Calculated properties

In5GaAl2As6Sb2 (Pm, #6) by r2SCAN meta-GGA => mean bond length between the As site and its 4 nearest neighbours 2.595 angstrom
Ga2Al2AsSb3 (Pm) by DFT (PBEsol) => mean bond length between the As site and its 4 nearest neighbours 2.513 angstrom
aluminum arsenate (P3221, #154), at the lattice parameters of AlPO4 by DFT (PBEsol) (remark: doubtful) => mean bond length between the As site and its 4 nearest neighbours 1.695 angstrom
InGa3Al2As6 (Cm, #8) by r2SCAN meta-GGA => mean bond length between the As site and its 4 nearest neighbours 2.489 angstrom
In2GaAlAs4 (Pm) by DFT (PBE) => mean bond length between the As site and its 4 nearest neighbours 2.583 angstrom
In2AlAs3 (Cc) by DFT (PBEsol) => mean bond length between the As site and its 4 nearest neighbours 2.577 angstrom
Bi4AsO4I (C2/m, #12) by DFT (PBEsol) => mean bond length between the As site and its 4 nearest neighbours 3.029 angstrom
AsGa2AlN4 (Pm, #6) by DFT (PBEsol) => mean bond length between the As site and its 4 nearest neighbours 2.153 angstrom
OsRu3As8 (C2/m, #12) by DFT (PBEsol) => mean bond length between the As site and its 4 nearest neighbours 2.467 angstrom
GaAl3AsSb3 (Cm) by DFT (PBEsol) => mean bond length between the As site and its 4 nearest neighbours 2.509 angstrom
In2GaSb2As (Cm) by DFT (PBE) => mean bond length between the As site and its 4 nearest neighbours 2.650 angstrom
InGa2Al3As6 (Cm) by DFT (PBEsol) => mean bond length between the As site and its 4 nearest neighbours 2.488 angstrom